Simulation summary

compound & system & theory & remark & lower limit of log_10[R$_{uptake}$(Cu(111))/R$_{uptake}$(SiOCH)] at 150 °C & upper limit of log10(R_Cu(111)/R_SiOCH) for uptake at 150 °C \\
\hline
bare Cu(111) versus methylated amorphous SiO2 (a model of SiOCH), with 2.8 Si-CH3 and 1.4 OH per nm² & initial uptake of bis(ethylcyclopentadienyl)ruthenium after the inhibitor (tert-butyl)(dimethylamino)dimethylsilane (100 Pa; a full layer wherever it stays), precursor at 10 Pa & transition-state theory on r2SCAN+rVV10 (no better than guessing on published processes) & this method missed its lab check on sticking probabilities; first steps on ideal surfaces, not a film's selectivity; one patch of a glass that a learned potential made; the limits are for a further step that takes 1 s or no time; the slab may have a lower form; this approach missed its lab check on selectivity; uptake on Cu(111) may be too high; uptake on SiOCH may be too high & 26.6 & 29.1 \\